Ti2AlN in R3m | PET-OMat-S (machine-learned potential) | relative energy E_rel (reference: P63/mmc structure) 21.50 meV/atom
WRu3 in Pmm2 | DFT-PBEsol | relative energy E_rel (reference: P63/mmc structure) 38.51 meV/atom | Poisson's ratio (Voigt–Reuss–Hill average) 0.271 | longitudinal wave velocity of the polycrystalline aggregate 6.320 km/s | polycrystalline shear wave velocity 3.543 km/s | elastic Debye temperature θD 488.1 K
3R-copper(I) gallium oxide | PET-OMAD-S (machine-learned potential) | relative energy E_rel (reference: P63/mmc structure) -0.16 meV/atom
AuSn in Pm-3m | hybrid DFT (HSE06) (remark: doubtful: it includes the strain energy of another functional's geometry) | relative energy E_rel (reference: P63/mmc structure) 179.3 meV/atom
Sc2TeSe in P-6m2 | rev-vdW-DF2 (remark: doubtful: it includes the strain energy of another functional's geometry) | relative energy E_rel (reference: P63/mmc structure) 71.19 meV/atom
Hf2N2Se in P-3m1 | DFT (r2SCAN) | relative energy E_rel (reference: P63/mmc structure) 14.13 meV/atom
ZrAs (zirconium monoarsenide) in R3m | SevenNet-0 (machine-learned potential) | relative energy E_rel (reference: P63/mmc structure) 37.55 meV/atom
MgCN2 (magnesium carbodiimide) in R-3m | DFT-PBEsol | relative energy E_rel (reference: P63/mmc structure) -0.83 meV/atom